Calculated properties

formula; symmetry; system; functional; remark; result
amorphous phase of In-Ga-Zn-O with 3:1:2 cation stoichiometry; -; "O atom (bonded to 1 In and 2 Zn; 3.45 Å from the defect) at an O vacancy (charge +2; the missing O was bonded to 1 In, 1 Ga and 2 Zn; nearest metals Ga at 1.9 Å, In at 2.4 Å, Zn at 2.4 Å, Zn at 2.9 Å and Zn at 3.0 Å)"; LAK on r2SCAN geometries; "such values missed their lab check; a learned potential made the glass; includes a lasting rearrangement of the glass"; ¹⁷O quadrupole coupling constant (C_Q) 3.91 MHz
Zn solute at the bcc Mo Σ5 (001) twist grain boundary; -; Γ = 1/0.99 atoms/nm²; r2SCAN; only its sign was checked against measurements; "ΔW_sep per solute atom (Rice-Wang), solute at the most stable site of either fracture surface, negative for embrittlement -1.13 eV; change in work of separation per area, solute in the most favourable surface site on either side of the fracture -0.18 J m⁻²"
amorphous InGaZnO4 generated with a cooling rate of 270 K/ps; -; nearest metal to an H on metal at an O vacancy holding one H (charge +1); LAK ΔSCF on r2SCAN geometries; "not checked against measurements; a learned potential made the glass; without the cell's charged background, about 0.2 eV higher per unit of positive charge; some sites include a lasting rearrangement of the glass"; "minimum Zn 2p core-level binding-energy shift over 8 Zn sites (relative to the Zn mean in the defect-free film) -0.22 eV; E_b(Zn 2p, highest of 8 Zn sites) − E_b(Zn 2p, defect-free film mean) 0.88 eV"
hydroxylated α-cristobalite SiO2(101) with 4.9 single silanols per nm²; -; "reaction O-Sn(NMe2)3* → O-SnH(NMe2)2* + MeN=CH2 (β-hydride elimination; following O-H* + Sn(NMe2)4 → O-Sn(NMe2)3* + HNMe2; the grafted Sn is bonded to one O of the surface), lateral cell area of 1.63 nm²"; r2SCAN+rVV10; not checked against measurements; energy barrier 2.17 eV
slab model of the monoclinic ZrO2 (-111) surface (P21/c, free-standing, 5 cation layers); -; each face with 4 extra O in peroxide form per 44 Å² surface cell; r2SCAN+rVV10; "not checked against measurements; the k-mesh can miss a band edge"; electron affinity from the bulk CBM, averaged over both surfaces 4.67 eV
the reaction Ru(CH2CHCH2)* → Ru(CH2CCH2)* + H* on Ru(0001); -; -; optB88-vdW//rev-vdW-DF2; this method puts whole depositions too far uphill; reaction energy E_rxn, non-interacting separate adsorbates 0.08 eV
gaseous Sn(vinyl)4; -; -; PBE0-D3(BJ); -; "dipole moment 0.07 D; HOMO energy level -7.48 eV; calculated E_LUMO − E_HOMO 6.94 eV; zero-point vibrational energy 439.3 kJ/mol; S° at T = 298 K 486 J/(mol K); strongest IR band position (harmonic) 482 1/cm"
YAuSi; P63/mmc, hexagonal; at the r2SCAN equilibrium geometry; LAK; -; ⟨v_F⟩ 5.51 ×10⁵ m/s
carbon; Fd-3m, cubic; struck C lattice atom, E_PKA = 35.7 eV, one run, T = 0 K, 184 atoms, CN = 4 (C), initial velocity along [-1 0.19 0], 47° off the PKA→bonded neighbor vector, impact parameter b = 0.7 Å to C 3.5 Å ahead; r2SCAN molecular dynamics; -; "number of carbon vacancies remaining 1; number of displaced atoms remaining (interstitial, off-site or antisite) 2; like-atom replacement count 0.00; final PKA displacement 2.6 Å"
AlMe3 adsorbed on bare WC(0001), ending in W; -; molecularly adsorbed at 1.14 per nm²; r2SCAN+rVV10; at best metastable, as a reacted form is lower in r2SCAN+rVV10; adsorbate-induced work function change -0.89 eV
electron-impact fragmentation of AlH(AsH3) gas into the cation Al(AsH3)⁺ and the atomic anion H⁻; -; -; PBE0-D3(BJ)//ωB97X-D3(BJ); "not checked against measurements; the neutral has a lower form"; thermochemical threshold at 0 K 7.78 eV
AlHCl adsorbed on the Co(0001) surface; -; -; rev-vdW-DF2; this method missed its lab check; formation energy relative to Al(s) and HCl(g) -2.00 eV
diamond cubic Si; Fd-3m; Ga on Si's site next to interstitial Li, charge 0, atom: Ga with 4 Si at 2.34 to 2.44 Å and 1 Li at 2.39 Å, part of the defect; PBEsol ΔSCF on r2SCAN geometries; "such values missed their lab check, which had only other elements; one k-point can split like atoms by about 0.3 eV"; Ga 2p binding energy minus that of gallium substituting for silicon in charge state -1 0.54 eV
Ni2Si; Pnma; free-standing 0.57 nm diameter [010] nanowire, 9 atoms per repeat, as Ni6Si3; PBEsol on rescaled r2SCAN geometries; -; DOS at E_F 0.569 states/(eV atom)
gaseous 4-MeC6H4NH2; -; name: 4-methylaniline; CCSD(T)//ωB97X-D3(BJ); -; "vertical ionization potential 7.79 eV; adiabatic ionization energy (AIE) 7.45 eV"
cobalt monoaluminide; Pm-3m, cubic; suspended (100)-oriented film, 0.71 nm in thickness,, 5 atomic planes, both outermost planes Al, [010] transport at 300 K; RPBE on rescaled PBEsol geometries; not checked against measurements; "Sharvin conductance per width G_Sh/W at a Fermi-level offset of -0.2 eV 6.99 G₀/nm; Sharvin conductance per width G_Sh/W at a Fermi-level offset of -0.1 eV 6.70 G₀/nm; Sharvin conductance per width G_Sh/W at a Fermi-level offset of +0.1 eV 8.23 G₀/nm; Sharvin conductance per width G_Sh/W at a Fermi-level offset of +0.2 eV 8.57 G₀/nm"
gaseous GeBrI3; -; name: bromotriiodogermane; B2GP-PLYP-D3(BJ)//ωB97X-D3(BJ); -; vertical ionization potential 9.53 eV
free pair of neutral chromium and molybdenum atoms; -; ΔE = E_pair − ΣE_atom, lowest electronic state identified; scalar-relativistic Hartree-Fock; not checked against measurements; "pair interaction energy at an interatomic distance of 1.2 Å 39.41 eV; pair interaction energy at an interatomic distance of 1.3 Å 25.60 eV; pair interaction energy at an interatomic distance of 1.4 Å 17.11 eV; pair interaction energy at an interatomic distance of 1.5 Å 11.89 eV; pair interaction energy at an interatomic distance of 1.6 Å 8.537 eV; pair interaction energy at an interatomic distance of 1.8 Å 4.614 eV"
amorphous phase of In-Ga-Zn-O with 4:2:3 cation stoichiometry; -; "In atom (bonded to 4 O; 3.08 Å from the defect) at an O vacancy holding two H (charge +2; as one H on metal and a hydroxyl; the missing O was bonded to 1 In, 1 Ga and 2 Zn; nearest metals Ga at 1.8 Å, Zn at 2.1 Å, In at 2.5 Å, Zn at 2.9 Å and Zn at 3.5 Å)"; r2SCAN; "such values missed their lab check, which had only other elements; a learned potential made the glass"; "¹¹⁵In NQCC (C_Q) 357 MHz; quadrupolar asymmetry 0.47"
m-hafnium dioxide; -; point defect Li_Hf, -3 charge state, 1 × 10²⁰ defects per cm³, excluding phonon scattering by free carriers; HSE06 (partly with r2SCAN force constants) + T-matrix and Boltzmann transport; "the same calculation in r2SCAN missed its lab check on dopants that give free carriers; the host's anharmonic force constants fit less well than usual; rough, as an atom is too loosely held to be harmonic"; "avg. phonon-defect scattering rate (ΔM only, f = 1.5 THz) 0.88 ns⁻¹; avg. phonon-defect scattering rate (ΔM only, f = 2 THz) 2.6 ns⁻¹; avg. phonon-defect scattering rate (ΔM only, f = 3 THz) 14 ns⁻¹; avg. phonon-defect scattering rate (ΔM only, f = 4 THz) 38 ns⁻¹; avg. phonon-defect scattering rate (ΔM only, f = 6 THz) 53 ns⁻¹; avg. phonon-defect scattering rate (ΔM only, f = 8 THz) 17 ns⁻¹"
reaction Mo((CH3)3CN)2(N(CH3)2)2* + H* → Mo((CH3)3CN)2(N(CH3)2)* + HN(CH3)2* on Si-terminated tetragonal MoSi2(112); -; -; harmonic transition-state theory on RPBE//rev-vdW-DF2; the barrier may be far too high, as the path may not begin at the reactant's lowest pose; "log10 k_fwd (s⁻¹ per site, unit coverages) at 200 °C -2.3; log10 k_fwd (s⁻¹ per site, unit coverages) at 300 °C 0.5; log10 k_fwd (s⁻¹ per site, unit coverages) at 400 °C 2.5; log10 of the backward rate constant in site⁻¹ s⁻¹ at 300 °C and unit coverages -10.5"
reaction of gaseous TaI5 with 13/12 Si3H8(g) to give solid TaSi2, 5/4 SiI4(g) and 13/3 H2(g); -; -; r2SCAN+rVV10//rev-vdW-DF2; this method missed its lab check, putting depositions too far uphill; "electronic energy of reaction -1.90 eV; Δ_rG at 200 °C, p_i = 1 bar for every gas -3.62 eV; Δ_rG at 300 °C, p_i = 1 bar for every gas -3.94 eV; Δ_rG at 400 °C, p_i = 1 bar for every gas -4.27 eV"
Cu2O(100) with 5.6 bridging OH/nm² (model of native copper oxide); -; "reaction [C4H9S]* + Ru(tmm)(CO)3 → [C4H9S]Ru(tmm)(CO)2* + CO (Ru(tmm)(CO)3 = tricarbonyl(trimethylenemethane)ruthenium) at a full inhibitor layer of butanethiol (bound by BuSH + OH* → C4H9S* + H2O; 5.6 per nm²), less one molecule per cell,, 1.43 nm² supercell, gas pressure 10 Pa"; transition-state theory on HSE06-D3(BJ)//r2SCAN+rVV10; "not checked against measurements; from a constrained structure, not a true saddle; the final products' energy is unknown; with estimated vibrations"; "lg(r_net / s⁻¹) per site, competing pathways excluded, T = 150 °C -48.8; lg(r_net / s⁻¹) per site, competing pathways excluded, T = 250 °C -39.7; lg(r_net / s⁻¹) per site, competing pathways excluded, T = 350 °C -33.5"
•Ga≡N3 defect near the interface of SiO2 on polar-face Al0.25Ga0.75N; -; 0.6 Å into the Al0.25Ga0.75N from interface 1, the metal face, (0001), of Al0.25Ga0.75N against SiO2, total charge 0, reaction: Ga• + HCl → Ga-Cl + H; r2SCAN+rVV10 + transition-state theory with a kT/h prefactor; "one path at one site in one model; the released atom ends up bonded, not free; an end point may not be fully relaxed; may include a change elsewhere in the stack; more than one step, with one saddle converged; not checked against measurements"; "log10 k_r (s⁻¹, ZPE-corrected, T = 125 °C) 4.3; log10 k_r (s⁻¹, ZPE-corrected, T = 400 °C) 8.0"